Calculated properties

## O vacancy with added H near the amorphous HfO2/amorphous Al2O3 interface, 5.0 angstroms inside the Al2O3 (amorphous) from interface 1
HISS results
remark: one site in one model; the same calculation in HSE06 missed its lab check
thermodynamic transition level ε(+1/-1) relative to the valence band maximum of amorphous HfO2: 5.33 eV

## HF2⁻-induced rupture of the Si–C bond of SiF3-CH2Si(OH)3 (a molecular model of SiC or SiCO) in aqueous media, plus 3 explicit H2O, etchant conc. 1 M, proceeding associatively
LC-ωPBE-D3(BJ)/SMD//B3LYP-D4 results
remark: this method missed its lab check
Gibbs free energy barrier at 25 °C (largest rise from the reactants or any preceding minimum): 111.0 kJ/mol
per-bond log10 TST rate (rate in s⁻¹) for 1 M etchant at T = 25 °C: -6.7

## aqueous cleavage of the Si-C bond of Si(OH)2-CH2 in the ring Si(OH)2CH2(SiH2CH2)2 (a cluster model of SiC or SiCO) by HF2⁻, plus 3 explicit H2O, etchant conc. 1 M, proceeding associatively
r²SCAN-D4/SMD//B3LYP-D4 results
remark: this method missed its lab check; the change with temperature is unreliable
per-bond log10 TST rate (rate in s⁻¹) for 1 M etchant at T = 80 °C: -9.6

## TiN(111) with a full layer of F in place of the next N layer, with adsorbed NH2, coverage 1.08 × 10¹⁴ cm⁻², molecular state
RPBE results
remark: not checked against measurements; an idealized termination; a bond of the surface opens
adsorption energy (negative if bound): -1.18 eV

## Ir in Fm-3m, cleavage through a sheet of Nb on Ir sites in the (111) plane, 3.91 Nb per nm² or 1 per 4 primitive cells of the plane, neutral cell, cut between atomic planes 2.22 Å apart
RPBE on rescaled r²SCAN geometries results
remark: not checked against measurements
change in rigid work of separation per Nb atom relative to the pure crystal: 0.44 eV
maximum traction under rigid separation (estimated at the r2SCAN peak-traction opening): 37.8 GPa
relative change in peak traction compared with the pure crystal, estimated at the r2SCAN peak opening: 1.2 %

## 2H-WSe2 (P63/mmc) with Sb on 1% of the Se sites (3.2×10²⁰ cm⁻³), bulk layered crystal, periodic array of neutral dopants, at the undoped r2SCAN+rVV10 lattice, no spin-orbit coupling
LAK on r²SCAN+rVV10 geometries results
remark: the same calculation in HSE06 missed its lab check
theoretical band gap change of the undoped host at the same hole concentration in a jellium background: 0.001 eV

## NiSi (nickel silicide) in Pnma, C_Ni–N_Ni defect pair, with both C and N off-center,, MnP-type structure, 96-site supercell, pair separation 2.58 Å (ideal site separation 2.65 Å), no shared host neighbours, C coordinated by 3 Si and 1 Ni, N by 3 Si
r2SCAN results
change in relaxation volume upon pair formation: -0.4 Å3
largest displacement among the host lattice atoms: 0.57 Å
C Bader charge: -2.31 e
shortest C-Si interatomic distance: 1.83 Å
C off-site displacement: 1.09 Å
N Bader charge: -2.24 e

## AlN(0001) with 3/4 ML of F (1 ML = one per top-layer Al atom), Cl atom (bonded to Si, and to Al of the surface) of intact adsorbed SiMe3Cl, surface coverage 1.00 nm⁻²
r²SCAN ΔSCF on r²SCAN+rVV10 geometries results
remark: not checked against measurements; the slab has an unscreened polarization field; at best metastable, as a reacted form is lower; a bond of the surface opens
ΔBE(Cl 2p3/2) relative to gas-phase (CH3)3SiCl (Cl bonded to Si): 1.33 eV
initial-state part of the Cl 2p3/2 shift (relative to Cl bonded to Si in gaseous SiMe3Cl): 2.74 eV
final-state (screening) part of the Cl 2p3/2 shift (relative to Cl bonded to Si in gaseous SiMe3Cl): -1.41 eV

## H-covered NbN(100) at a coverage of 20.6 H atoms/nm², starting from the clean surface, removal of one surface atom as NH3(g), in-plane supercell area: 0.78 nm2
RPBE//r²SCAN+rVV10 results
remark: not checked against measurements; a rebuilt layer, which a real surface needn't reach; an upper bound
lowest-energy removal cost among the sites examined, any ligands taken off the surface: 0.47 eV

## the reaction MoOCl3* → MoOCl2* + Cl* on Mo(110) precovered with 14.3 Al per nm², 1.12 nm² cell
harmonic transition-state theory on r²SCAN+rVV10//rev-vdW-DF2 results
remark: the same calculation in rev-vdW-DF2 missed its lab check on clean surfaces' barriers; it may split as it lands; may be too fast, as any rise to the separated fragments isn't counted
log10 of the rate constant of the forward reaction in s⁻¹ at 200 °C: 13.0
log10 of the rate constant of the forward reaction in s⁻¹ at 300 °C: 13.0
log10 of the rate constant of the forward reaction in s⁻¹ at 400 °C: 13.0

## palladium at the (11-22)[1-100] symmetric tilt grain boundary in hcp ruthenium, Γ = 1/0.95 atoms/nm²
PBEsol results
remark: the same calculation in r2SCAN missed its lab check
minimum segregation energy over all sites, relative to a substitutional site in bulk Ru (negative if bound): -0.23 eV

## SiO2 on Si(001), Si dangling bond (backed by three Si, a centre of the Pb family) near the interface, 0.9 Å into the Si from interface 1, total charge 0, reaction: Si-H + H′2 → Si-H′ + HH′
HISS results
remark: one path at one site in one model; the same calculation in HSE06 missed its lab check
activation energy of the forward reaction: 2.85 eV
reverse activation energy: 2.73 eV
ΔE = E_final − E_initial: 0.12 eV